Computed values

With r2SCAN, we obtain for Sn$_2$SiSe$_4$ (Pnma) a magnetic moment of 0.00 μ_B/atom.

Calculations on rhombohedral barium cerate with r²SCAN+U yield a magnetic moment of 0.00 μ_B/atom.

Calculations on arsenic trisulfide (As$_2$S$_3$) (I2$_1$3) with r²SCAN+rVV10 yield a magnetic moment of 0.00 μ_B/atom.

With r2SCAN, we obtain for barium metatantalate (BaTa$_2$O$_6$) (P$\bar{3}$1m) a magnetic moment of 0.00 μ_B/atom.

With r2SCAN, we obtain for ThCd$_2$SiP$_4$ (I$\bar{4}$2m) a magnetic moment of 0.00 μ_B/atom.

With r²SCAN+rVV10, we obtain for LiWIn$_{26}$P$_{26}$ (F$\bar{4}$3m) a magnetic moment of 0.00 μ_B/atom.

Calculations on MgSiSeS$_2$ (Cmc2$_1$) with rev-vdW-DF2 yield a magnetic moment of 0.00 μ_B/atom.

Calculations on Ba$_9$Pd$_6$O$_2$ (R$\bar{3}$) with PBEsol yield a magnetic moment of 0.00 μ_B/atom.

With r2SCAN, we obtain for CoSc4AlNb6O24 (P-1) a magnetic moment of 0.00 μ_B/atom.

Calculations on Sm$_{18}$Si$_4$As$_{17}$ (P3m1) with r2SCAN (remark: 4f moments left out) yield a magnetic moment of 0.00 μ_B/atom.

With r2SCAN, we obtain for TaWPt$_2$ (I$\bar{4}$m2) (remark: the magnetic order is undecided) a magnetic moment of 0.52 μ_B/atom.

Calculations on La$_2$GaAl$_3$ (Fmmm) with r2SCAN yield a magnetic moment of 0.00 μ_B/atom.

Calculations on Zn3TeS2 (I-4m2) with HSE06 yield a magnetic moment of 0.00 μ_B/atom.

With r²SCAN+rVV10, we obtain for SiOS (C2) a magnetic moment of 0.00 μ_B/atom.

Calculations on Co24Al5 (I-43m) with r2SCAN yield a magnetic moment of 1.42 μ_B/atom.

With r2SCAN, we obtain for LuZnBe(PO$_4$)F$_4$ (Pmma) a magnetic moment of 0.00 μ_B/atom.

Calculations on bismuth sulfide (Bi$_2$S$_3$) (Pnma) with HSE06+D3 yield a magnetic moment of 0.00 μ_B/atom.

Calculations on BiS3Cl3 (P-3) with r2SCAN yield a magnetic moment of 0.00 μ_B/atom.

Calculations on LiBaTeF (P4/nmm) with HSE06 yield a magnetic moment of 0.00 μ_B/atom.

With PBEsol, we obtain for palmierite-type Ba$_3$Nb$_2$O$_8$ a magnetic moment of 0.00 μ_B/atom.

Calculations on La$_4$ZrN$_5$ (I4) with r2SCAN yield a magnetic moment of 0.00 μ_B/atom.

Calculations on BeV$_2$O$_6$ (I4$_1$/acd) with PBEsol yield a magnetic moment of 0.00 μ_B/atom.

With PBEsol, we obtain for Ba$_2$MgPt$_2$Cu (P$\bar{4}$m2) a magnetic moment of 0.00 μ_B/atom.

With r²SCAN+rVV10, we obtain for GaSiTe (R-3m) a magnetic moment of 0.00 μ_B/atom.

Calculations on YBiAl$_2$O$_6$ (R3) with r2SCAN yield a magnetic moment of 0.00 μ_B/atom.

With r²SCAN+rVV10, we obtain for K2Ca7 (Cmcm) a magnetic moment of 0.00 μ_B/atom.

With r²SCAN+U, we obtain for NaNi$_2$Al$_2$SbSi$_2$O$_{12}$ (P$\bar{1}$) a magnetic moment of 0.00 μ_B/atom.

Calculations on K2Ti2O5 (C2/m) with r²SCAN+rVV10 yield a magnetic moment of 0.00 μ_B/atom.

Calculations on Fe$_2$GaB$_2$ (Cmcm) with r2SCAN yield a magnetic moment of 0.00 μ_B/atom.

Calculations on K$_2$Ca$_3$Rh$_9$P$_7$ (P$\bar{6}$) with r²SCAN+rVV10 yield a magnetic moment of 0.00 μ_B/atom.

Calculations on InGaN$_2$ (C222) with r2SCAN yield a magnetic moment of 0.00 μ_B/atom.

Calculations on Rb4Tl2PbHg8CdS16 (P1) with r²SCAN+rVV10 yield a magnetic moment of 0.00 μ_B/atom.